Computed values

crystal  case  theory  remark  E_seg, 9th → 6th layer (negative if favorable) [eV]
clean Ge(001)-2x1  neutral Si atom on Ge's site, in-plane supercell area 1.28 nm²  r2SCAN+rVV10  this method missed its lab check  0.00